Simulation summary

## Na3VBr6 (space group C2, no. 5), (100) slab, slab thickness = 10.1 Å
HSE results
remark: doubtful: the cells may differ in a second way, such as a distortion that only some of them made, so their differences needn't come from the stated change
calculated band gap: 1.90 eV

## PtAg3 (space group R-3m), (11-20) surface, 5.6 Å film
HISS results
calculated band gap: 0.00 eV

## NiAu2, (001) film, ~13 Å thick
PBEsol+DMFT results
calculated band gap: 0.00 eV

## HfCo4Ge6 (space group I-42m, no. 121)
GAM results
calculated band gap: 0.00 eV

## CoNi3 (space group P4/mmm), (110) surface, 3.5 Å film
PBEsol+SOC results
calculated band gap: 0.00 eV

## Au2SnBi (space group P-6m2, no. 187), (11-20) slab, slab thickness = 6.7 Å
r²SCAN results
calculated band gap: 0.00 eV

## Cs2MgBr2Cl2 (space group I4/mmm, no. 139)
GGA-PBEsol results
calculated band gap: 4.25 eV

## CdV2O6 (cadmium metavanadate) (space group Amm2, no. 38)
HSE results
calculated band gap: 3.41 eV

## MgIr8 (space group I4/mmm)
HSEsol results
calculated band gap: 0.00 eV

## CoAlCl6 (space group C2, no. 5), sheet, 3L
HISS results
calculated band gap: 4.21 eV

## TiAlV2C4 (space group C2/m), (010) surface, 4.4 Å film
HSE results
calculated band gap: 0.00 eV

## Zr2CrN3 (space group Immm, no. 71), (010) slab, slab thickness = 6.7 Å
HSE results
calculated band gap: 0.00 eV